First-principles data

GGA-PBEsol run on tetragonal Al3Nb5 in I4/mcm, (101)-oriented surface, 4.5 Å slab finished: vacuum work function = 4.06 eV
r²SCAN run on CuAl8, (100) film, about 8 Å thick ({110} on the underlying cubic axes) finished: vacuum work function = 3.86 eV
r²SCAN run on In2Ti6N, (111) slab, around 10 Å in thickness, indices relative to the ordered structure's axes, outermost In exchanged for Al (remark: doubtful) finished: vacuum work function = 4.13 eV
r²SCAN run on Pd2BaSb2, (100) slab, roughly 7 Å in thickness, outermost Pd sites occupied by Ni finished: vacuum work function = 3.63 eV
HSE run on PdNiSn in P21/m, (001) surface, 12.4 Å film finished: vacuum work function = 4.40 eV
HSE run on orthorhombic Mo2WVSi8 in Cmm2, (010)-oriented surface, 3.9 Å slab finished: vacuum work function = 4.46 eV
BLYP run on orthorhombic Au2Sr2Sb in Immm, (100)-oriented surface, 11.4 Å slab finished: vacuum work function = 2.60 eV
r²SCAN run on rhombohedral AgSb3 in R-3m, (11-20)-oriented surface, 12.6 Å slab finished: vacuum work function = 4.50 eV
HSE run on YTaAl in P4/nmm, (100) surface, 6.1 Å film finished: vacuum work function = 3.38 eV
MS1 run on NiIr2Ge4, (001) slab, ~11 Å thick, indexed on the ordered crystal's axes finished: vacuum work function = 4.73 eV
GGA-PBEsol run on ScCoPdAl in F-43m, (110) surface, 8.7 Å film finished: vacuum work function = 4.04 eV
HSE run on Sr2CaMg3, (110) film, about 9 Å thick (on the ordered crystal's own axes) finished: vacuum work function = 2.96 eV
optB86b-vdW run on tetragonal Mn2YSi2 in I4/mmm, (100)-oriented surface, 7.7 Å slab finished: vacuum work function = 4.37 eV
HSE run on rhombohedral MoScO2 in R-3m, (11-20)-oriented surface, 7.6 Å slab (remark: doubtful: a missing or small moment may come from starting with too little spin, or none) finished: vacuum work function = 1.75 eV
GGA-PBEsol run on monoclinic NbHfLaN3 in P2_1/m, (100)-oriented surface, 16.7 Å slab finished: vacuum work function = 3.06 eV
r²SCAN+SOC run on rhombohedral AlRu4Ta2Ti in R-3m, (11-20)-oriented surface, 4.3 Å slab finished: vacuum work function = 4.52 eV